Calculated properties

compound; symmetry; case; theory; result
V2CrRu; P4/mmm, no. 123; 99Ru Mössbauer spectroscopy; r2SCAN; "isomeric shift of ruthenium referred to Ru metal 0.13 mm/s; eQV_zz(Ru) -0.11 mm/s; EFG Vzz (Ru) -1.38 ×10²¹ V/m²; asymmetry parameter of the electric field gradient at Ru 0.00"
LaIrAuGe2; P4/nmm, no. 129; -; r2SCAN; bulk modulus B0 130 GPa
PuCCl; C2/m, no. 12; -; r2SCAN+rVV10; "Pu 6d partial density of states at the Fermi level per eV per Pu atom 0.034; Pu 5f partial density of states at the Fermi level per eV per Pu atom 0.46; C 2p partial density of states at the Fermi level per eV per C atom 0.026; Cl 3p partial density of states at the Fermi level per eV per Cl atom 0.011"
Sr2YbPaO6; R-3m, no. 166; -; r2SCAN; magnetic moment 0.10 μB per atom